Computed values

At the r²SCAN level, the TiZn2O4(101) surface (space group Imma, No. 74) (terminated by a half-occupied layer of Zn, with Zn and 4 O beneath, from the bulk band edges) shows an IP of 4.8 eV.
At the r²SCAN level, the ZnSbAsO6(0001) surface (space group P-31c, No. 163) (terminated by a half-occupied layer of Zn, with 3 O beneath, from the bulk band edges) shows an IP of 8.0 eV.
According to HSE, the BiGaNi2Zr2(001) surface (space group I-42d, No. 122) (Zr-terminated, with GaBi beneath, from the bulk band edges) has an IP of 4.4 eV.
At the HSE level, the VLiRb2Cl6(010) surface (space group C2/m, No. 12) (terminated by 2 Cl, with Rb2LiVCl2 beneath, from the bulk band edges) shows an IP of 7.6 eV.
According to HSE, the ordered Mg0.125Zn0.875Se(110) surface (space group F-43m, No. 216) (Zn4Se4-terminated, with MgZn3Se4 beneath, from the bulk band edges) has an IP of 6.5 eV.
At the HSE level, the Al3NaCs2F12(0001) surface (space group R-3m, No. 166) (terminated by a half-occupied layer of Na, with Cs beneath, from the bulk band edges) shows an IP of 8.2 eV.
According to r²SCAN, the PdAg3F7(110) surface (space group Cm, No. 8) (F-terminated, with Ag beneath, from the bulk band edges) has an IP of 7.6 eV.
According to HSE, the GdLa15O24(110) surface (space group C2, No. 5) (O-terminated, with LaO beneath, from the bulk band edges) has an IP of 5.2 eV.
At the HSE level, the ordered AgGaSe1.5S0.5(20-1) surface (space group C2, No. 5) (Se-terminated, with Ga beneath, from the bulk band edges) shows an IP of 6.2 eV.
According to r2SCAN+rVV10, the C24H26Cd2N4O10(010) surface (space group P-1, No. 2) (terminated by H (out of HO), with H (out of CH2O2), CH (out of CH2), H (out of CH2), Cd, CHO2 (out of CH2O2), O (out of HO) and HN beneath, from the bulk band edges) has an IP of 5.9 eV.
At the HSE level, the FeBi3O6(100) surface (space group Cmc21, No. 36) (Bi-terminated, with O beneath, from the bulk band edges) shows an IP of 5.7 eV.
At the HSE level, the (101) surface of La7GdO12 (space group I212121) (ending in La3GdO6 over O, from the bulk band edges) shows an IP of 5.2 eV.
In experiments on PbS (Fm-3m), the ionisation energy is 5 eV (photoemission threshold). According to HSE, the PbS(010) surface (space group Cmcm, No. 63) (Pb-terminated, with S beneath, from the bulk band edges) has an IP of 4.6 eV.
According to r2SCAN+rVV10, the Al2KBr7(010) surface (space group P21/c, No. 14) (terminated by 2 Br, with KBr2 beneath, from the bulk band edges) has an IP of 7.3 eV.
According to HSE, the SrKPO4(210) surface (space group Pnma, No. 62) (O-terminated, with O beneath, from the bulk band edges) has an IP of 7.2 eV.
At the r²SCAN level, the Ba2CaB2O6(20-1) surface (space group C2/m, No. 12) (BO-terminated, with Ba beneath, from the bulk band edges) shows an IP of 5.4 eV.
At the r²SCAN level, the RhSr2SbO6(10-1) surface (space group P21/c, No. 14) (terminated by 2 O, with O beneath, from the bulk band edges) shows an IP of 5.0 eV.
At the HSE level, the (11-1) surface of Ca5(BO3)3F (space group Cm) (ending in Ca over O, from the bulk band edges) shows an IP of 5.6 eV.
According to r2SCAN+rVV10, the AgBaP(10-11) surface (space group P63/mmc, No. 194) (terminated by a half-occupied layer of Ba, with Ag beneath, from the bulk band edges) has an IP of 2.3 eV.
At the r2SCAN+U level, the GaCrB2O6(10-14) surface (space group R-3, No. 148) (terminated by 2 O, with GaCrB2O2 beneath, from the bulk band edges) shows an IP of 7.5 eV.
At the r2SCAN+U+rVV10 level, the V2O5H2(20-1) surface (space group C2/m, No. 12) (terminated by a half-occupied layer of O, with H beneath, from the bulk band edges) shows an IP of 6.7 eV.
According to r2SCAN+U, the VMg3O4(010) surface (space group Cmmm, No. 65) (Mg2O2-terminated, with MgVO2 beneath, from the bulk band edges) has an IP of 2.5 eV.
At the HSE level, the CaBa2Te3(10-11) surface (space group P-3m1, No. 164) (terminated by a half-occupied layer of Te, with Ba, Te and Ca beneath, from the bulk band edges) shows an IP of 5.0 eV.
According to r²SCAN, the K4Mo2O6S2·3H2O(110) surface (space group C2/c, No. 15) (H-terminated, with O beneath, from the bulk band edges) has an IP of 6.1 eV.